Computed values

tetragonal Sc₂TiTa₂S (space group No. 129) by PBEsol → atomic volume 18.5 Å^3/atom
monoclinic Ti₂SnO₆ (space group No. 15) by r2SCAN → bulk elastic modulus 204 GPa
VSiO3 (space group R-3) by r2SCAN+U → highest magnetic moment on any atom 2.13 μ_B, μ_0M_s 0.00 T, energy of the lowest non-ferromagnetic order relative to the ferromagnetic state -340 meV per magnetic atom
pyrite-type osmium ditelluride by r2SCANh → calculated smallest direct gap 0.66 eV, mass density 11.19 g/cm^3, energy relative to competing phases 12 meV/atom
tetragonal LiNi₈Ga₃O₁₆ (space group No. 115) by r2SCAN (remark: the magnetic order is undecided) → magnetic moment per atom 0.07 μB/atom
rhombohedral Zr₇C₆ (space group No. 148) by PBEsol → calculated band gap 0.00 eV
trigonal RbAlGeO₄ (space group No. 159), (101̄0) slab by r2SCAN → surface formation energy 1.17 J m⁻²
monoclinic Rb₂CoTe₃O₁₂ (space group No. 12) by r2SCAN+U → modulus of rigidity (G) 29 GPa, elastic modulus (E) 74 GPa
tetragonal BaSrBiScO₆ (space group No. 82) by r2SCAN → magnetic moment per atom 0.00 μB/atom
tetragonal LiY₂AgTe₄ (space group No. 81) by a fit to the RPA's screening (on r2SCAN's bands) → screening parameter 1.19 Å⁻¹
Gd3SbO7 (space group Cmcm) by r2SCAN → mass density 7.77 g/cm^3, energy relative to competing phases -62 meV/atom, atomisation energy per atom 6.29 eV per atom
triclinic Pd₁₅CuBeBi₇ (space group No. 1) by r2SCAN → mass density 12.09 g/cm^3, energy relative to competing phases 74 meV/atom, atomisation energy per atom 3.77 eV per atom, density of states at the Fermi level 0.37 per eV per atom
hexagonal Sc₂Ti₃B₂C₄ (space group No. 194), (202̄1) slab by r2SCAN (remark: perhaps lowered by a distortion) → surface formation energy 2.73 J m⁻²
hexagonal HgWSe₂ (space group No. 194) by HSE06 → calculated band gap 0.72 eV
rhombohedral Hg₅Se₄S (space group No. 160) by r2SCAN+rVV10 → modulus of rigidity (G) 12 GPa, elastic modulus (E) 35 GPa
rhombohedral rubidium hexafluoroantimonate (RbSbF₆) (space group No. 148) by r2SCAN → magnetic moment per atom 0.00 μB/atom
tetragonal Sr₄O₃(O₂) (space group No. 123), (110) slab by r2SCAN → surface formation energy 0.63 J m⁻²
tetragonal AgInGeS₄ (space group No. 82) by r2SCAN → mass density 4.24 g/cm^3, energy relative to competing phases 17 meV/atom, atomisation energy per atom 3.48 eV per atom
monoclinic Co₄IrPt₄ (space group No. 12) by r2SCAN → mass density 16.46 g/cm^3, energy relative to competing phases 84 meV/atom, atomisation energy per atom 5.46 eV per atom, density of states at the Fermi level 0.77 per eV per atom
triclinic lithium bicarbonate (LiHCO₃) (space group No. 2) by r2SCAN+rVV10 → E_form -1.65 eV per atom
monoclinic Ag₅CdBeAl₅Te₁₂ (space group No. 5), (001) slab by r2SCAN → surface formation energy 0.30 J m⁻²
tetragonal HgAl₂GeAs₄ (space group No. 121) by r2SCAN+rVV10 → magnetic moment per atom 0.00 μB/atom
trigonal GaGeAsO₆ (space group No. 149) by r2SCAN+rVV10 → energy separation to the next conduction band at the CBM 4.06 eV, minimum energy spacing between the highest and second-highest valence bands near the band edge 0.25 eV, m_h* along the lightest direction 0.88 m_0, largest principal effective mass of holes 12.1 m_0, energy separation between the VBM and the opposite-spin valence band edge 0.00 eV, energy separation to the next band at the valence band maximum 0.61 eV
hexagonal ScMo₂N₄ (space group No. 194) by r2SCAN → mass density 6.92 g/cm^3, atomisation energy per atom 5.78 eV per atom, density of states at the Fermi level 0.638 per eV per atom